Compound  Symmetry  Case  Method  Remark  Equilibrium activation energy for diffusion by the Os vacancy mechanism, relative to its most stable site (Os-rich limit) [eV]  Equilibrium activation energy for diffusion by the Os vacancy mechanism, relative to its most stable site (Al-rich limit) [eV]
OsAl  Pm-3m, #221  molybdenum impurity atoms dissolved, rich limits from the elemental reference phases or the onset of spontaneous vacancy formation, neglecting secondary compound phases  r2SCAN meta-GGA  this method missed its lab check; this route is in doubt  5.48  3.21